{"compound": "amorphous InGaZnO4", "system": "O atom (bonded to 1 Ga and 2 Zn; 2.72 Å from the defect) at an O vacancy (charge 0; the missing O was bonded to 1 In, 1 Ga and 2 Zn; nearest metals Ga at 1.7 Å, Zn at 1.8 Å, Zn at 2.3 Å, In at 2.4 Å and Zn at 3.2 Å)", "method": "LAK on r2SCAN geometries", "remark": "such values missed their lab check; a learned potential made the glass", "NQCC C_Q for ¹⁷O [MHz]": -4.58}
{"compound": "a-InGaZnO (In:Ga:Zn = 2:1:1)", "system": "O atom (bonded to 1 In, 1 Ga and 1 Zn; to 2 In, 1 Ga and 1 Zn without the defect; 2.62 Å from the defect) at an O vacancy holding one H (charge -1; as H on metal; the missing O was bonded to 1 In, 1 Ga and 1 Zn; nearest metals In at 2.2 Å, In at 2.6 Å, Ga at 3.3 Å, Zn at 3.6 Å and Ga at 3.8 Å)", "method": "HSE06 on r2SCAN geometries", "remark": "such values missed their lab check; a learned potential made the glass; it may ionize in a larger cell; metals trap two of the electrons, and in HSE06 such forms are almost never as stable as charge +1; includes a lasting rearrangement of the glass", "NQCC C_Q for ¹⁷O [MHz]": 6.41}